Computed values

Formula; Symmetry; Theory; Remark; Result
Rb₂NaTeH; P4/mmm; DFT (PBEsol); -; Debye temperature derived from elastic moduli 181.7 K
ZnSnAsSb; I2₁2₁2₁; HSE12s; -; calculated minimum direct band gap 0.324 eV
NaYRuH6; F-43m; DFT (r2SCAN); -; "length of lattice vector a 6.994 Å; density 4.253 g/cm³; mean NN distance 1.869 Å; shortest Na–neighbor distance in the first coordination shell 2.473 Å; longest Na–neighbour distance in the first coordination sphere 2.473 Å"
In₂Ga₃BP₆; Pmm2; PET-MAD-S 1.6 (machine-learned potential); without LO-TO splitting; top zone-centre optical mode 626 cm^-1